* TaSi2 (tantalum silicide) (Fddd, #70), +6.75% shear deformation between [100] and [001]: WC near-Fermi-level density of states (DOS, window half-width ≈ 0.2 eV) 0.296 states/eV per atom
* antiperovskite Mn3InN: LDA (VWN) near-Fermi-level density of states (DOS, window half-width ≈ 0.2 eV) 1.205 states/eV per atom, DOS spin polarization near E_F -43.17 %, maximum local spin moment 2.651 μ_B